Computed values

[harmonic transition-state theory on rev-vdW-DF2] reaction SiH3CH3* → CH3* + SiH3* on Si-terminated tetragonal MoSi2(112) precovered with 6.5 CH3 per nm², 1.24 nm² cell (remark: this method missed its lab check on clean surfaces' barriers; the surface itself rearranges; the layer rearranges into a lower form than its reference; the layer has a lower arrangement that the search missed; the barrier may be far too high, as the path may not begin at the reactant's lowest pose; counts from the reactant's rearranged layer; the top may be too high, as its layer is in a higher form than the reactant's; may include a further rebuilding of the surface): log10 of the forward rate coefficient in s⁻¹ at 200 °C = -20.0, log10 of the forward rate coefficient in s⁻¹ at 300 °C = -14.7, log10 of the forward rate coefficient in s⁻¹ at 400 °C = -10.9
[binary-encounter-Bethe (BEB) theory on G0W0 levels//ωB97X-D3(BJ)] gaseous GeH2(OMe)2, name: dimethoxygermane (remark: not checked against measurements): electron-impact ionization rate constant (Maxwellian EEDF, T_e = 2 eV) = 2.1e-16 m³/s, electron-impact ionization rate constant (Maxwellian EEDF, T_e = 3 eV) = 2e-15 m³/s, electron-impact ionization rate constant (Maxwellian EEDF, T_e = 5 eV) = 1.5e-14 m³/s, electron-impact ionization rate constant (Maxwellian EEDF, T_e = 10 eV) = 8.6e-14 m³/s
[hybrid DFT (HSE06)] interstitial H near the interface of SiO2 on relaxed Si0.75Ge0.25(001), 5.8 Å into the amorphous SiO2 from interface 2, bonded to 1 O at charge +1, bonded to 1 Si at charge -1 (remark: one site in one model; its depth differs with its charge; this method missed its lab check): effective correlation energy U (negative for negative-U behavior), charge state 0 = -1.33 eV
[optB88-vdW//rev-vdW-DF2] surface step ZrHCl₃* + H* → ZrCl₃* + H₂* on the Al-terminated (110) surface of D0_23 ZrAl₃ (remark: this method puts whole depositions too far uphill): surface reaction energy ΔE, each adsorbate in its own cell = 1.04 eV
[r²SCAN+rVV10] Ru(0001), with a quarter layer of O in hcp hollows (2×2), gain peak (mostly the C-C stretch of CH bonded to two C and Pt) in the infrared difference spectrum (after less before, reacting groups only, field normal to the surface, 20 cm-1 line width) of the step Pt(MeCp)Me3 → C9H15Pt* + H* (Pt(MeCp)Me3 dissociates at a C-H bond of the ring's methyl), 1.0 nm² cell (remark: such values missed their lab check in r2SCAN+rVV10; the product may have lower forms): harmonic frequency = 1378 cm⁻¹
[r²SCAN+rVV10] bilayer of boron phosphide on MoSSe (S-Mo-Se from the bottom) with its upper layer shifted 1/6 of the cell's long diagonal from AbA Ac stacking, sites lettered from the bottom, anions in capitals, strained to a common lattice, AbA Ba is at 1/3 (remark: not checked against measurements): energy referenced to the AbA Ba stacking configuration = 12.87 meV per unit cell, vertical distance between the nearest atomic planes of adjacent layers = 3.735 Å, out-of-plane potential difference (top minus bottom, in vacuum) = 841.5 mV
[r²SCAN+rVV10] β-Si₃N₄(0001):F,NH (6.0 and 6.0 nm⁻²), C atom (in CH3; bonded to 3 H, and to Si of the surface) of reacted HfCp2Me2 (split into C11H13FHf (with F from the slab, with no bond to the surface) and CH3 (on Si)), coverage 0.67 per nm² (remark: other products may be lower): C–H bond length = 1.09 Å, r(C_ads–Si_surf) = 1.86 Å, height above the topmost non-hydrogen atom of the adsorbate-free surface = 0.4 Å
[r²SCAN on r²SCAN+rVV10 geometries] hydroxylated (1̄11) surface of monoclinic HfO₂ with 2.3 terminal and 2.3 bridging OH groups per nm², W atom (in Cl4W; bonded to 4 Cl, and to 2 O of the surface) of the adsorbed product of the step O-H* + WCl5 → O-WCl4* + HCl, coverage 0.76 per nm² (remark: the product may have lower forms): initial-state Bader charge of W (no core hole) = 2.40 e, Q_Bader of W (final state, incl. core-hole charge) = 2.23 e, local spin moment m_s(W) in the ground state = 0.80 μB, local spin magnetic moment on W in the core-hole state = 0.75 μB, screening electrons gained by the adsorbate with the core hole (Bader count, which overstates charge transfer) = 0.53
[rev-vdW-DF2] subsurface P_i below TiN(100), 1.4 P atoms/nm², most stable site 2.15 to 4.3 Å deep (remark: this method missed its lab check on pure metals; metastable, as a structure with a displaced host atom lies over 1 eV lower): ΔE_abs for PH₃(g) → P(abs) + 3/2 H₂(g) (negative if exothermic) = 8.65 eV, energy with respect to surface-adsorbed P = 8.89 eV
[DFT (r2SCAN)] diffusion of the pair of substitutional S and a vacancy on Si sites along the coincidence interface of tetragonal MoSi2(110) with Ti(0001), matched at 4:9 surface cells, rotated by 0.1°, Ti strained by 2.8% and 2.5% (remark: this method missed its lab check; an idealized interface): energy change on moving the defect from bulk MoSi₂ to the boundary (negative if energetically favourable) = -2.30 eV
[HISS] O-vacancy defect near the interface between Si₄O₅N₂ and Si(001), 4.7 Å into the amorphous Si4O5N2 from interface 1, total charge 0, reaction: among the atoms of Si-Si + HF, a step that breaks F-H and forms Si-H and Si-F (remark: one path at one site in one model; a more direct path may be much lower; not checked against measurements): relative energy of the transition state (zero: separated neutral site and HF gas molecule) = 0.44 eV
[r²SCAN on r²SCAN+rVV10 geometries] clean Co(0001), surface Co atom (bonded to 9 Co, and to O of the adsorbate; 0.1 Å above the adsorbate-free surface's top heavy atom; one of 3 alike) beside the adsorbed product of the step MoO2Cl2 → MoO2Cl* + Cl*, coverage 1.19 per nm² (remark: the product may have lower forms): initial-state Bader charge of Co (no core hole) = 0.16 e, Q_Bader of Co (final state, incl. core-hole charge) = 0.04 e, local spin moment m_s(Co) in the ground state = 1.88 μB, local spin magnetic moment on Co in the core-hole state = 0.53 μB, range of initial-state Co 2p3/2 core-level shifts among like atoms (max − min) = 0.12 eV
[hybrid DFT (HSE06)] N replacing O near the interface of an amorphous HfO₂ layer on amorphous InGa₃Zn₂O₈, 0.6 Å into the amorphous InGa3Zn2O8 from interface 1, at a site bonded to 1 Ga + 1 Hf + 1 Zn (remark: one site in one model; a metastable level; the glass itself may hold the carrier; this method missed its lab check; includes rebonding): vertical defect level above the valence band edge of amorphous InGa₃Zn₂O₈, charge state 0 to -1 = 3.88 eV, E_relax after vertical transition (0 → -1) = 1.46 eV, vertical defect level above the valence band edge of amorphous InGa₃Zn₂O₈, charge state -1 to 0 = 0.56 eV, E_relax after vertical transition (-1 → 0) = 1.85 eV, ΔQ = (Σ m_i ΔR_i²)^½ between charge states 0 and -1 = 13.5 amu^½ Å
[PBEsol ΔSCF on r²SCAN+rVV10 geometries] bare β-Ga2O3(010), C atom (bonded to 3 H and C; one of 2 alike) of intact adsorbed iPrOH, coverage 0.73 per nm² (remark: not checked against measurements; the surface is metastable, as it has a lower form): C 1s core-level shift (CLS) relative to C bonded to 3 H and C in gas-phase iPrOH, averaged over 2 such atoms = 0.03 eV
[r²SCAN+rVV10] ZrO₂ (polar orthorhombic, Pca2_1) with Mg on 3.12% of cation sites and O-site vacancies of which 1.56% of O sites are compensating and 3.12% uncompensated, stress-free, one quasi-random Zr31MgO61 cell (remark: not checked against measurements): unit-cell edge length a = 5.241 Å, cell length b = 5.058 Å, cell parameter c = 5.083 Å
[harmonic transition-state theory on r²SCAN+rVV10//rev-vdW-DF2] the reaction Ir(hfac)(CO)2* → Ir(CO)2* + hfac* on Ir(211) precovered with 7.7 CO per nm², 1.82 nm² cell, hfac: hexafluoroacetylacetonate (remark: the same calculation in rev-vdW-DF2 missed its lab check on clean surfaces' barriers; only an estimate, as no saddle converged; may be too fast, as any rise to the separated fragments isn't counted): log10 γ (reaction probability per gas-phase collision with the surface, no blocking by the layer, 300 °C) = 0.0